Simulation summary

Formula & System & Method & Remark & Result \\
\hline
oxygen-vacancy–hydrogen complex near the amorphous SiO₂/amorphous InGaZnO₄ interface (model no. 2) & 3.2 angstroms inside the InGaZnO₄ (amorphous) from interface 1 & DFT-r2SCAN & one site in one model; the defect moves or rebonds away from this site; an unsure charge correction; a lower structure may be missing; the passivant doesn't stay bonded at the defect; includes a wider rearrangement of the stack; not checked against measurements & ΔE_pass relative to H₂ molecules, E_F at mid-gap of a-InGaZnO₄ (negative = exothermic) -1.27 eV \\
defect complex V_O + 2 H near the heterointerface of a monoclinic HfO₂(001) film on amorphous SiO₂ & distance to interface 1 = 0.7 Å, in m-HfO₂ & DFT-r2SCAN & one site in one model; not checked against measurements & passivation reaction energy (negative if exothermic) exchanging atoms with H2 molecules (Fermi level at mid-gap of monoclinic HfO2) -0.31 eV \\
near-interface V_O–H defect in an a-Al₂O₃/ML MoS₂ stack & 1.5 angstroms inside the Al₂O₃ (amorphous) from interface 1 & HISS & one site in one model; includes a wider rearrangement of the stack; a lower structure may be missing; the passivant doesn't stay bonded at the defect; an unsure charge correction; its depth differs with its charge; not checked against measurements & passivation energy with atoms taken from or released to H₂ molecules, E_F at mid-gap of 1L MoS₂ (negative exothermic) -1.02 eV \\
near-interface V_O–H complex for SiO₂ on polar-face 4H-SiC & 5.0 Å into a-SiO₂ from interface 1 (a-SiO₂ on Si-face (0001) 4H-SiC) & DFT-HSE06 & one site in one model; not checked against measurements & ΔE_rxn of passivation by atom exchange with molecular H₂ (< 0 if exothermic, mid-gap Fermi level in 4H-SiC) 0.24 eV \\
near-interfacial B_Si defect with H incorporated in Si₄O₅N₂-on-Si(001) & 3.5 Å from interface 1 on the Si side & DFT-HSE06 & one site in one model; not checked against measurements & defect passivation energy with chemical potentials set by H₂ molecules (Fermi energy at Si midgap, negative if exothermic) 0.21 eV \\
near-interface V_Si-2H complex at SiO₂ on Si(001), model 2 & 2.7 Å from interface 1 on the Si side & DFT-r2SCAN & one site in one model; includes a wider rearrangement of the stack; not checked against measurements & defect passivation energy with chemical potentials set by H₂ molecules (Fermi energy at Si midgap, negative if exothermic) -1.45 eV \\
B on Si's site with added H near the interface of pseudomorphic Si0.75Ge0.25 on Si(001) & in the Si₀.₇₅Ge₀.₂₅, 0.7 Å away from interface 1 & HISS & one site in one model; not checked against measurements & energy change upon passivation, with atoms supplied by or released as H₂ molecules and the Fermi energy at the center of the Si₀.₇₅Ge₀.₂₅ bandgap (negative when exothermic) 0.56 eV \\
an N vacancy with added 2 H near the interface of Si3N4 on the polar faces of Al0.25Ga0.75N & 1.4 Å into the Al0.25Ga0.75N from interface 1, the metal face, (0001), of Al0.25Ga0.75N against Si3N4 & DFT-HSE06 & one site in one model; the passivant doesn't stay bonded at the defect; its depth differs with its charge; not checked against measurements & energy change upon passivation, with atoms supplied by or released as H₂ molecules and the Fermi energy at the center of the Al₀.₂₅Ga₀.₇₅N bandgap (negative when exothermic) -0.34 eV \\
O vacancy with added H near the amorphous La₂O₃/amorphous SiO₂ interface & 1.8 angstroms inside the La₂O₃ (amorphous) from interface 1 & DFT-r2SCAN & one site in one model; the defect moves or rebonds away from this site; a lower structure may be missing; the passivant doesn't stay bonded at the defect; includes a wider rearrangement of the stack; an unsure charge correction; not checked against measurements & ΔE_pass relative to H₂ molecules, E_F at mid-gap of a-La₂O₃ (negative = exothermic) -0.38 eV \\
Si vacancy with added 2 H near the interface of HfO2/SiO2 on Si0.75Ge0.25(001) strained to Si & 3.1 Å beneath interface 1 in Si₀.₇₅Ge₀.₂₅, upper (001) Si₀.₇₅Ge₀.₂₅–SiO₂ interface & HISS & one site in one model; a nearby site is lower; a lower state of another sort isn't counted; not checked against measurements & energy change upon passivation, with atoms supplied by or released as H₂ molecules and the Fermi energy at the center of the Si₀.₇₅Ge₀.₂₅ bandgap (negative when exothermic) -2.12 eV \\
an O vacancy with added 2 H near the interface of amorphous Al2O3 on amorphous SiO2 & 2.6 Å into the amorphous Al2O3 from interface 1 & DFT-r2SCAN & one site in one model; the passivant doesn't stay bonded at the defect; includes a wider rearrangement of the stack; not checked against measurements & ΔE_pass relative to H₂ molecules, E_F at mid-gap of a-Al₂O₃ (negative = exothermic) -0.94 eV \\
O DB (two Hf backbonds) + H near the a-HfO₂/ML-MoS₂ interface & 1.4 angstroms inside the HfO₂ (amorphous) from interface 2 & HSE06+D3(BJ) & one site in one model; a lower structure may be missing; not checked against measurements & passivation energy with atoms taken from or released to H₂ molecules, E_F at mid-gap of 1L MoS₂ (negative exothermic) -2.42 eV \\
W on Ga's site with added H near the interface of amorphous Al2O3 on β-Ga2O3(-201) & 0.3 Å into the β-Ga2O3 from interface 1 & HISS & one site in one model; the passivant doesn't stay bonded at the defect; not checked against measurements & passivation reaction energy (negative if exothermic) exchanging atoms with H2 molecules (Fermi level at mid-gap of β-Ga2O3) -1.21 eV \\
N-vacancy–H complex near the interface of h-BN on a single MoS₂ layer & 1.8 Å into the h-BN from interface 1 & HISS & one site in one model; includes a wider rearrangement of the stack; not checked against measurements & passivation energy with atoms taken from or released to H₂ molecules, E_F at mid-gap of 1L MoS₂ (negative exothermic) 0.19 eV \\
near-interfacial P_Si defect with H incorporated in Si₂N₂O-on-Si(001) & 3.5 Å from interface 1 on the Si side & DFT-r2SCAN & one site in one model; includes a wider rearrangement of the stack; an unsure charge correction; not checked against measurements & defect passivation energy with chemical potentials set by H₂ molecules (Fermi energy at Si midgap, negative if exothermic) -0.66 eV \\
Si on Ga's site with added H near the interface of Al2O3 on GaN(0001) & interface 1 (Al₂O₃ on Ga-polar GaN(0001)), 3.5 Å into the GaN & DFT-HSE06 & one site in one model; the passivant doesn't stay bonded at the defect; its depth differs with its charge; not checked against measurements & energy change upon passivation, with atoms supplied by or released as H₂ molecules and the Fermi energy at the center of the GaN bandgap (negative when exothermic) 0.62 eV \\
an O vacancy with added 2 H near the interface of SiO2 on GaN(1-100) & 0.7 Å into the amorphous SiO2 from interface 1 & DFT-r2SCAN & one site in one model; includes a wider rearrangement of the stack; not checked against measurements & energy change upon passivation, with atoms supplied by or released as H₂ molecules and the Fermi energy at the center of the GaN bandgap (negative when exothermic) -0.85 eV \\
near-interface V_Ga-H defect in a pseudomorphic Al₀.₂₅Ga₀.₇₅N/GaN(0001) heterostructure & 4.2 Å into the Al0.25Ga0.75N from interface 1, the Ga face, (0001), of GaN against Al0.25Ga0.75N & DFT-HSE06 & one site in one model; not checked against measurements & energy change upon passivation, with atoms supplied by or released as H₂ molecules and the Fermi energy at the center of the GaN bandgap (negative when exothermic) -2.68 eV \\
O vacancy with added H near the amorphous HfO₂/amorphous InGaZnO₄ interface & 2.0 angstroms inside the InGaZnO₄ (amorphous) from interface 2 & DFT-HSE06 & one site in one model; a nearby site is lower; a lower state of another sort isn't counted; a lower structure may be missing; the passivant doesn't stay bonded at the defect; includes a wider rearrangement of the stack; its depth differs with its charge; not checked against measurements & ΔE_pass relative to H₂ molecules, E_F at mid-gap of a-InGaZnO₄ (negative = exothermic) -1.79 eV \\
Si vacancy with added H near the interface of pseudomorphic Si0.5Ge0.5 on Si(001) & 3.4 Å from interface 1 on the Si side & HISS & one site in one model; the defect moves or rebonds away from this site; not checked against measurements & energy change upon passivation, with atoms supplied by or released as H₂ molecules and the Fermi energy at the center of the Si₀.₅Ge₀.₅ bandgap (negative when exothermic) -0.98 eV \\